When Ta2ZnGa2Al3 [P-4m2] is calculated with DFT (r2SCAN), the Bader volume averaged over Ta sites is 20.2 Å3, the Bader volume averaged over Zn sites is 14.6 Å3, the Bader volume averaged over Ga sites is 17.6 Å3 and the Bader volume averaged over Al sites is 11.1 Å3.

We ran DFT (r2SCAN) on tetragonal La3V2N6 [I4/mmm] and found that its compression modulus is 163 GPa.

When L12 ScIr3 is calculated with DFT (r2SCAN), the free-carrier plasma frequency is 6.28 eV, the RMS Fermi velocity is 4.48 ×10⁵ m/s and the bulk resistivity × electron mean free path is 6.33 ×10⁻¹⁶ Ω m².

When Rb2AcNpTe4 [P2/m] is calculated with r²SCAN+rVV10, the conduction-band density-of-states effective mass is 1.2 m₀, the conduction band effective density of states Nc at 300 K is 3.3e+19 cm⁻³, the energy offset of the next same-spin conduction band is 0.04 eV, the hole effective mass mp* is 2.0 m₀, the hole DOS mass mdh is 1.9 m₀ and the effective density of states in the valence band at 300 K is 6.4e+19 cm⁻³.

We ran DFT (r2SCAN) on rhombohedral ScPd4Ga2Al [R-3m] and found that its ρλ product along the least favorable axis is 12.3 ×10⁻¹⁶ Ω m².

When InGaPaCl6 [P-31c] is calculated with r²SCAN+rVV10, the conduction-band effective mass parallel to the ab plane is 42 m₀ and the electron effective mass me* along the c direction is 34 m₀.

We ran DFT (r2SCAN) on tetragonal Mg4Cu3 [I4/mmm] and found that its ε2^inter(0.5 eV) is 47, its ε2^inter(0.75 eV) is 20, its ε2^inter(1 eV) is 14, its ε2^inter(1.25 eV) is 26, its ε2^inter(1.5 eV) is 32 and its ε2^inter(2 eV) is 16.

When orthorhombic NiSbO4 [Imma] is calculated with r²SCAN+U, the magnetic polarization J is 0.16 T.

We ran r²SCAN+rVV10 on AgInBi2 [P4/mmm] and found that its Bader partial charge averaged over Ag sites is -0.07 e, its Bader partial charge averaged over In sites is 0.14 e and its Bader partial charge averaged over Bi sites is -0.04 e.

When monoclinic RbV2(PO4)3 [C2] is calculated with r²SCAN+U, the Bader volume averaged over Rb sites is 24.5 Å3, the Bader volume averaged over V sites is 6.8 Å3, the Bader volume averaged over P sites is 2.7 Å3 and the Bader volume averaged over O sites is 15.2 Å3.

When CoNb2(P2O7)3 [P21/c] is calculated with r²SCAN+U, the Bader volume averaged over Co sites is 9.0 Å3, the Bader volume averaged over Nb sites is 8.8 Å3, the Bader volume averaged over P sites is 2.8 Å3 and the Bader volume averaged over O sites is 16.3 Å3.

We ran r²SCAN+rVV10 on La8PTe4S3 [R-3m] and found that its ε2^inter(0.5 eV) is 87, its ε2^inter(0.75 eV) is 30, its ε2^inter(1 eV) is 24, its ε2^inter(1.25 eV) is 14, its ε2^inter(1.5 eV) is 5.8 and its ε2^inter(2 eV) is 2.4.

When tetragonal Ti4O5 [I4/m] is calculated with r²SCAN+U shifted to the HSE06 gap, the n(0) is 3.21, the high-frequency dielectric constant is 10.3, the real refractive index (589 nm) is 3.55, the long-wavelength birefringence is 1.209, the Δn at 589 nm is 0.867 and the lowest photon energy with direct absorption coefficient α_dir ≥ 1 μm⁻¹ is 1.53 eV.

We ran DFT (r2SCAN) on monoclinic Cs2YbF5 [C2/m] and found that its Bader volume averaged over Cs sites is 34.5 Å3, its Bader volume averaged over Yb sites is 12.2 Å3 and its Bader volume averaged over F sites is 16.9 Å3.

We ran DFT (r2SCAN) on MnPd5Zn4 [P4/mmm] and found that its net spin moment is 0.00 μB per atom.

When rhombohedral Li4PrEr3Te8 [R-3m] is calculated with hybrid DFT (HSE06) (remark: 4f levels left out), the computed electronic band gap is 1.51 eV.